DFT results

We ran PBEsol ΔSCF on r2SCAN+rVV10 geometries on a surface Ir atom (bonded to 9 Ir, and to Cl of the adsorbate; level with the adsorbate-free surface's top heavy atom; one of 5 alike) beside reacted GeCl4 (split into Cl3Ge (on Ir) and Cl (on Ir)) on bare (111)-oriented iridium surface (0.98 nm⁻² coverage) (remark: its lab check passed, but had no case like this; other products may be lower) and found that its binding energy of the Ir 4f7/2 photoemission line (zero at the Fermi level, calibrated using one measured line) is 60.50 eV and its binding energy offset of the iridium 4f7/2 photoemission peak from the substrate's own peak is -0.30 eV.